* ZnTe in F-43m, Cl on Te's site at the Zn core of the 30° Shockley partial, Burgers vector 1/6⟨112⟩, line along ⟨110⟩, glide plane (111), core structure: glide set, unreconstructed, one defect per 17.3 Å of line: r²SCAN (remark: this method missed its lab check in Si; includes the potential of a charged line, which depends on the cell) defect–dislocation binding energy at midgap E_F, q = -1 at the core and q = +1 in the bulk, positive for attraction 0.46 eV, segregation energy to the dislocation for charge state +1, sign chosen so that positive means attraction -0.09 eV, segregation energy to the dislocation for charge state -1, sign chosen so that positive means attraction 1.55 eV
* monoclinic HfO₂, osmium replacing hafnium (Os_Hf), charge +3, spin 1/2, about C1 symmetry, nucleus: O with 1 Os at 1.84 Å and 2 Hf at 2.31 Å, 1.84 Å from the atom with the most spin: HSE06 isotropic ¹⁷O HFCC -8.66 MHz, ¹⁷O anisotropic HFCC A_aniso (A∥ = A_iso + 2A_aniso) -19.1 MHz, ¹⁷O nuclear quadrupole coupling e²Qq/h -5.94 MHz, quadrupole asymmetry parameter 0.49, Voronoi spin population of the atom 0.107 electrons, local s-channel spin population (PAW-sphere projection) 0.002 electrons
* In₂O₃ in the amorphous state, In atom (bonded to 6 O; 2.37 Å from the defect) at an O vacancy (charge +2; the missing O was bonded to 4 In; nearest metals In at 2.4 Å, In at 2.4 Å, In at 2.4 Å, In at 2.5 Å and In at 3.1 Å): r²SCAN (remark: such values missed their lab check, which had only other elements; a learned potential made the glass) ¹¹⁵In quadrupole coupling C_Q (eQV_zz/h) -104 MHz, η (EFG) 0.77
* Ruddlesden-Popper Sr4Ti3O10 with 1 Pb for Sr in 2 formula units, stress-free, space group P1, the ideal Ruddlesden-Popper cell's axes a ≤ b: r2SCAN+rVV10 (remark: this method missed its lab check; the cell is polar, so this may be a frozen ferroelectric's response) ω_soft (E ∥ a) 73 1/cm, frequency of the soft mode polarized along b 64 1/cm, wavenumber of the soft transverse optical phonon polarised along c 89 1/cm, Δε_soft/ε_ion along a 0.27, proportion of the ionic dielectric response along b arising from the soft phonon 0.17, proportion of the ionic dielectric response along c arising from the soft phonon 0.12
* cyclo[C(CH₂CH₃)(O)CHCCHCH]* + O* → cyclo[C(CH₂CH₃)(O)CHCCCH]* + OH* on Ir(100): optB88-vdW//rev-vdW-DF2 (remark: the same calculation in rev-vdW-DF2 missed its lab check) activation barrier from reactants adsorbed at infinite separation 1.25 eV
* amorphous HfO2 between TiN(001) electrodes, Hf atom (bonded to 5 O at 2.02 to 2.21 Å, 1 H at 2.14 Å and 1 N at 2.42 Å; bonded to the added H; 2.5 Å into the amorphous HfO2 from the electrode's outer plane) at interstitial H (1.6 Å into the amorphous HfO2 from the electrode's outer plane) in a stack: PBEsol ΔSCF on r2SCAN geometries (remark: atoms' shifts narrowly missed their lab check; one small model of the interface; the stack has a lower, rebuilt form; includes a wider rearrangement of the stack; atoms move off their sites; without the defect, a final state screened by an electron from the metal, up to 1 eV under the poorly screened one; a final state screened by an electron from the metal, up to 1 eV under the poorly screened one; the frozen core made Hf's shifts 21% too large in test molecules) ΔBE (Hf 4f, same atom, with defect minus without) 0.83 eV, Hf 4f core-level shift in the initial-state approximation, with respect to the same atom in the absence of the defect 0.68 eV, core-hole screening contribution to the Hf 4f shift with respect to the same atom in the absence of the defect 0.15 eV
* bare InP(110) surface, etch step *PH2 + *PH → *P + PH3(g) (PH3 forming from PH2 and a neighbouring PH; once the site has reacted with 3 HF), 1.47 nm² cell: rev-vdW-DF2//r2SCAN+rVV10 (remark: not checked against measurements; a higher saddle may lie on the way; the initial surface may have a lower form; the reference surface relaxed to a lower form; the saddle covers only a later part of the step) E_act 1.04 eV
* short-circuited Mo(110)/Pca2_1-ZrO₂(001)/Mo(110) heterostructure, 8 cation planes thick, bcc Mo strained to fit the film, abrupt single-domain model, polarization counted from cubic fluorite, with 1/2 O added for each outermost cation at its top interface, polarized toward the top interface: r2SCAN+rVV10 (remark: not checked against measurements) out-of-plane polarization at the film center normalized to the bulk value 98 %
* reactant complex of the gas-phase reaction Hf(CH3O)(MeCp)2(CH3) + HOSiH2OSiH2OH → Hf(OSiH2OSiH2OH)(CH3O)(MeCp)2 + CH4, singlet; path: direct proton transfer from the second OH; second reactant: a molecular model of a pair of neighbouring silanols; surface modeled: silica: ωB97X-D3(BJ) hafnium–carbon distance for the bond that the reaction cleaves 2.25 Å, Mayer bond order (MBO) of the Hf–C bond cleaved during the reaction 1.15, H-O distance (shorter bond that the reaction breaks) 0.97 Å, H-O Mayer bond order (shorter bond that the reaction breaks) 0.85, H-O distance (longer bond that the reaction breaks) 0.98 Å, H-O Mayer bond order (longer bond that the reaction breaks) 0.86
* amorphous Si₅₂N₅₆H₁₆ (a model of Si-rich SiN:H at 13 at.% H concentration), reaction Si-H + HCl → Si-Cl + H2 of one molecule with one Si-H bond, lowest found in a search over such bonds: r2SCAN on r2SCAN+rVV10 geometries (remark: barely checked against measurements; the glass is a bond-switching model; probably about 0.2 eV too low, to judge by coupled cluster on molecules; the molecule may have easier ways to react) E(TS) − E(free molecule) − E(empty glass) 0.49 eV
* Si(100)-(2×1):H,OH with one of each on every dimer and all OH along the same edge of the row, surface Si atom (bonded to O and 2 Si, and to I of the adsorbate; 0.8 Å below the adsorbate-free surface's top heavy atom) beside reacted HI (split into I (on Si) and H (on Si)), coverage 0.85 per nm²: r2SCAN+rVV10 (remark: the surface is metastable, as it has a lower form; other products may be lower) Si–O bond length 1.65 Å, d_min(Si–Si) 2.40 Å, longest Si–Si bond 2.41 Å, r(Si_surf–I_ads) 2.53 Å
* O vacancy with added H near the interface of orthorhombic Hf₀.₅Zr₀.₅O₂(100) on amorphous SiO₂, 5.9 Å into the orthorhombic Hf0.5Zr0.5O2 from interface 1: HSE06 (remark: one site in one model) total spin magnetisation in charge state +1 0.00 μB, minimum bond length at the H atom (H–Zr bond), charge state +1 2.122 Å, atomic charge of H in the intrinsic atomic orbital basis, charge state +1 -0.36 e
* SiH2I adsorbed on Ru/Si-terminated CsCl-type RuSi(110) precovered with 3.1 PF3 per nm², 0.97 nm² cell: optB88-vdW//rev-vdW-DF2 (remark: the same calculation in rev-vdW-DF2 missed its lab check on clean surfaces) formation energy referenced to gas-phase SiH₄, HI and H₂ -2.10 eV, change in adsorbate binding energy from the clean surface (positive = weakened, negative = strengthened) 0.16 eV
* molybdenum interstitial in amorphous SrTiO₃, charge +3, Fermi level at mid-gap, mean over cells' lowest sites: DD-PBE0 on r2SCAN geometries (remark: not checked against measurements; a learned potential made the glass) solution energy referenced to the isolated Mo atom -6.11 eV
* the reaction Al(CH3)3* → Al(CH3)2* + CH3* on Al/Sc-terminated Al3Sc(111) precovered with 5.2 I per nm², 1.16 nm² cell: rev-vdW-DF2 (remark: the layer rearranges into a higher form than its reference, and a lower one may exist) r(Al···C) of the scissile bond in the transition structure 2.86 Å, ν‡ (magnitude of the imaginary frequency, fixed slab) 75 1/cm, net atomic Bader charges summed over the adsorbate in the transition state -0.69 e, change in forward activation energy on including zero-point energy 0.02 eV
* H₂ on the Si-terminated (111) surface of NiSi₂ precovered with 7.8 Cl/nm², 1.15 nm² cell: rev-vdW-DF2 Bader net charge Q_ads 0.00 e, adsorbate-induced work function change 0.00 eV, largest harmonic frequency of the adsorbed species 4291 1/cm